formula  space group  system  functional  E_C − E_D for Cl (HSE06) [eV]  HSE06 trap depth of the deepest defect level, relative to the nearest band edge [eV]
Lu2SeS2  P3121  Cl on S's site  the study of a defect in HSE06 (in r2SCAN+rVV10's lattice)  0.12  0.12